DFT results

With r2SCAN+rVV10, we obtain for the reaction [C4H9S]* + Mo(C6H6)2 → [C4H9S]Mo(C6H6)* + C6H6 at a full inhibitor layer of butanethiol (bound by BuSH → C4H9S* + ½ H2; 6.1 per nm²), less one molecule per cell, on pristine W(110) (simulation cell cross-section 1.48 nm²) (remark: the reference layer relaxed to a lower form) an atoms-in-molecules (AIM) charge of the reacting S atom at the transition state of -0.63 e and an atoms-in-molecules (AIM) charge of the reacting Mo atom at the transition state of 0.50 e. Calculations on the reaction [C4H9S]* + CoCp(CO)2 → [C4H9S]Co(C5H5)(CO)* + CO (CoCp(CO)2 = dicarbonyl(cyclopentadienyl)cobalt) at a full inhibitor layer of butanethiol (bound by BuSH → C4H9S* + ½ H2; 6.1 per nm²), less one molecule per cell, on pristine Cu(111) (simulation cell cross-section 1.48 nm²) with r2SCAN+rVV10 yield an atoms-in-molecules (AIM) charge of the reacting S atom at the transition state of -0.41 e, an atoms-in-molecules (AIM) charge of the reacting Co atom at the transition state of 0.69 e and an atoms-in-molecules (AIM) charge of the reacting C atom at the transition state of 0.80 e. Calculations on the reaction [C2H5S]* + Ru(tmm)(CO)3 → [C2H5S]Ru(tmm)(CO)2* + CO (Ru(tmm)(CO)3 = tricarbonyl(trimethylenemethane)ruthenium) at a full inhibitor layer of diethyl sulfide (bound by Et2S → C2H5S* + C2H5*; 2.2 per nm²) on bare TiN(100) surface (simulation cell cross-section 1.78 nm²) with r2SCAN+rVV10 (remark: an unconfirmed saddle) yield an atoms-in-molecules (AIM) charge of the reacting S atom at the transition state of -0.50 e, an atoms-in-molecules (AIM) charge of the reacting Ru atom at the transition state of 0.88 e and an atoms-in-molecules (AIM) charge of the reacting C atom at the transition state of 1.03 e. With r2SCAN+rVV10, we obtain for the reaction [C4H9S]* + MoCl5 → Cl* + [C4H9S]MoCl4 at a full inhibitor layer of butanethiol (bound by BuSH → C4H9S* + ½ H2; 5.0 per nm²) on Mo(110) with a (2×1) array of threefold-coordinated O adatoms at a coverage of 0.5 ML (simulation cell cross-section 1.82 nm²) (remark: an unconfirmed saddle) an atoms-in-molecules (AIM) charge of the reacting S atom at the transition state of -0.47 e and an atoms-in-molecules (AIM) charge of the reacting Cl atom at the transition state of -0.54 e.